Calculated properties

| crystal | symmetry | system | functional | remark | result |
|---|---|---|---|---|---|
| DyTiGe | - | (001) film, about 8 Å thick, with Sc for the outermost Dy | PBEsol | - | mean nearest-neighbour (NN) spacing 2.798 Å; z_max − z_min of the atomic positions 4.673 Å; first-neighbor distance from a substitutional site to the film's host atoms 2.872 Å |
| Al₂Ru₃Ti (010) | Cmmm | 6.3 Å thin film | r²SCAN | - | mean nearest-neighbour (NN) spacing 2.578 Å; film thickness measured between the outermost atomic centers 4.181 Å; shortest interatomic distance 2.573 Å |
| Bi₂In₃Ba (110) | C2/m | 10.6 Å thin film | r²SCAN | - | mean nearest-neighbour (NN) spacing 3.087 Å; film thickness measured between the outermost atomic centers 9.404 Å; shortest interatomic distance 2.860 Å |
| PbCsCl₂Br (101) | P4/mbm | 9.4 Å thin film | HSE06 | - | mean nearest-neighbour (NN) spacing 2.875 Å; film thickness measured between the outermost atomic centers 8.482 Å; shortest interatomic distance 2.625 Å |
| AuBaGe | - | slab model of the (11-20) surface, ~9 Å thick, indexed on the ordered crystal's axes, outermost Ba replaced by La | PBEsol | - | mean nearest-neighbour (NN) spacing 2.752 Å; z_max − z_min of the atomic positions 6.667 Å; first-neighbor distance from a substitutional site to the film's host atoms 3.160 Å |
| PdNi5 | P-62m | (10-10) surface, 3.8 Å film | PBEsol | - | mean nearest-neighbour (NN) spacing 2.335 Å; film thickness measured between the outermost atomic centers 2.305 Å; shortest interatomic distance 2.279 Å |
| Li₄SSe (101) | P4/mmm | 10.0 Å thin film | PBEsol | - | mean nearest-neighbour (NN) spacing 2.476 Å; film thickness measured between the outermost atomic centers 8.128 Å; shortest interatomic distance 2.416 Å |
| Zn₅SeTe₄ (100) | I-4m2 | 4.2 Å thin film | HSE06 | - | mean nearest-neighbour (NN) spacing 2.526 Å; film thickness measured between the outermost atomic centers 2.805 Å; shortest interatomic distance 2.377 Å |
| GaCuV₂ (010) | P2₁/m | 4.7 Å thin film | r²SCAN | - | mean nearest-neighbour (NN) spacing 2.463 Å; film thickness measured between the outermost atomic centers 3.303 Å; shortest interatomic distance 2.409 Å |
| Sr₂ZnWO₆ (strontium zinc tungstate) | I4/m | (100) face, 8.3 Å thin film | HSE06 | - | mean nearest-neighbour (NN) spacing 1.969 Å; film thickness measured between the outermost atomic centers 8.022 Å; shortest interatomic distance 1.768 Å |
| Fe2Co | P-6m2 | (11-20) surface, 4.9 Å film | PBEsol | doubtful | mean nearest-neighbour (NN) spacing 2.334 Å; film thickness measured between the outermost atomic centers 3.871 Å; shortest interatomic distance 2.320 Å |
| AlGa₂Ca₄ (10-11) | R-3m | 8.7 Å thin film | r²SCAN | - | mean nearest-neighbour (NN) spacing 3.034 Å; film thickness measured between the outermost atomic centers 7.802 Å; shortest interatomic distance 2.958 Å |
| In2AlN3 | I-4m2 | (100) surface, 8.4 Å film | HSE06 | - | mean nearest-neighbour (NN) spacing 1.988 Å; film thickness measured between the outermost atomic centers 6.988 Å; shortest interatomic distance 1.833 Å |
| Al2PAs | I-42d | (110) surface, 9.8 Å film | HSE06 | - | mean nearest-neighbour (NN) spacing 2.367 Å; film thickness measured between the outermost atomic centers 8.340 Å; shortest interatomic distance 2.311 Å |
| NiCoLaAs₂ (100) | I-4m2 | 4.1 Å thin film | PBEsol | - | mean nearest-neighbour (NN) spacing 2.362 Å; film thickness measured between the outermost atomic centers 3.707 Å; shortest interatomic distance 2.256 Å |
| NiPtFe₄ (110) | Pmmm | 6.2 Å thin film | PBEsol | - | mean nearest-neighbour (NN) spacing 2.473 Å; film thickness measured between the outermost atomic centers 4.230 Å; shortest interatomic distance 2.420 Å |
| TaTiC (11-20) | P3m1 | 6.1 Å thin film | r²SCAN | - | mean nearest-neighbour (NN) spacing 2.071 Å; film thickness measured between the outermost atomic centers 4.522 Å; shortest interatomic distance 2.021 Å |
| SnTiS₄ (110) | Imma | 5.0 Å thin film | r²SCAN | - | mean nearest-neighbour (NN) spacing 2.349 Å; film thickness measured between the outermost atomic centers 3.342 Å; shortest interatomic distance 2.258 Å |
| BiIn2Sb3Te9 | Cm | sheet, 1 layer | HSE06+D3 | - | mean nearest-neighbour (NN) spacing 2.962 Å; z_max − z_min of the atomic positions 7.370 Å; lattice parameter a 4.262 Å; cell length b 22.00 Å |
| ScTaO₄ (scandium orthotantalate) | P2₁ | (001) face, 10.3 Å thin film | r²SCAN | - | mean nearest-neighbour (NN) spacing 1.992 Å; film thickness measured between the outermost atomic centers 9.414 Å; shortest interatomic distance 1.938 Å |
| VTlCs₂F₆ | - | slab model of the (110) surface, thickness ≈ 13 Å, Br substituted for the outermost F | PBEsol | - | mean nearest-neighbour (NN) spacing 2.277 Å; z_max − z_min of the atomic positions 13.33 Å; first-neighbor distance from a substitutional site to the film's host atoms 2.446 Å |
| Sc2Ge2Se5 | Cm | (010) surface, 8.2 Å film | HSE06 | - | mean nearest-neighbour (NN) spacing 2.572 Å; film thickness measured between the outermost atomic centers 6.561 Å; shortest interatomic distance 2.491 Å |
| HfBe₂ (11-20) | P6/mmm | 7.5 Å thin film | r²SCAN | - | mean nearest-neighbour (NN) spacing 2.320 Å; film thickness measured between the outermost atomic centers 5.580 Å; shortest interatomic distance 2.150 Å |
| SnPb₂S₃ (001) | Immm | 18.6 Å thin film | r²SCAN | - | mean nearest-neighbour (NN) spacing 2.838 Å; film thickness measured between the outermost atomic centers 16.72 Å; shortest interatomic distance 2.718 Å |
| ScYCTe (11-20) | P6₃mc | 3.7 Å thin film | r²SCAN | - | mean nearest-neighbour (NN) spacing 2.376 Å; film thickness measured between the outermost atomic centers 2.999 Å; shortest interatomic distance 2.122 Å |
| AlPd₆Ba₂Sb (11-20) | R-3m | 13.7 Å thin film | r²SCAN | - | mean nearest-neighbour (NN) spacing 2.644 Å; shortest interatomic distance 2.472 Å |
| NbTi₈ (110) | I4/mmm | 6.1 Å thin film | r²SCAN | - | mean nearest-neighbour (NN) spacing 2.771 Å; film thickness measured between the outermost atomic centers 3.823 Å; shortest interatomic distance 2.766 Å |
| Hf2ZrVN4 | R3m | (11-20) surface, 7.9 Å film | r²SCAN | - | mean nearest-neighbour (NN) spacing 2.071 Å; film thickness measured between the outermost atomic centers 6.442 Å; shortest interatomic distance 1.858 Å |
| ZrYN₂ (10-10) | R-3m | 9.5 Å thin film | r²SCAN | - | mean nearest-neighbour (NN) spacing 2.194 Å; film thickness measured between the outermost atomic centers 8.597 Å; shortest interatomic distance 1.968 Å |
| V2W | P-3m1 | (10-10) surface, 11.0 Å film | r²SCAN | - | mean nearest-neighbour (NN) spacing 2.488 Å; film thickness measured between the outermost atomic centers 9.472 Å; shortest interatomic distance 2.363 Å |
| CuAuLa₂ | - | slab model of the (110) surface, ~8 Å thick, indexed on the ordered crystal's axes, outermost Au replaced by Pt | PBEsol | - | mean nearest-neighbour (NN) spacing 2.790 Å; z_max − z_min of the atomic positions 6.655 Å; first-neighbor distance from a substitutional site to the film's host atoms 2.638 Å |
| Ca2AgAuAs2 | - | (11-20) film, about 9 Å thick, with Cu for the outermost Ag | PBEsol | - | mean nearest-neighbour (NN) spacing 2.595 Å; z_max − z_min of the atomic positions 7.048 Å; first-neighbor distance from a substitutional site to the film's host atoms 2.306 Å |